Q: What does HSE06 give for the Ga_In-V_In associate in bixbyite In2O3 (lowest formation energy configuration for each q) (remark: not checked against measurements)?
A: The ΔE_form at ε_vol = -1.5% (hydrostatic), q = -3, E_F at VBM is 17 meV, the ΔE_form at ε_vol = +1.5% (hydrostatic), q = -3, E_F at VBM is -39 meV, the formation energy relative to the unstrained crystal at -2% biaxial strain in the (001) plane, most stable orientation, defect charge -3, Fermi energy at the valence band edge is -167 meV, the formation energy relative to the unstrained crystal at +2% biaxial strain in the (001) plane, most stable orientation, defect charge -3, Fermi energy at the valence band edge is -234 meV, the change in defect formation energy at -1% strain under uniaxial stress along [110] for charge state -3, most favorable orientation, Fermi level at the VBM is -49 meV and the change in defect formation energy at +1% strain under uniaxial stress along [110] for charge state -3, most favorable orientation, Fermi level at the VBM is -64 meV.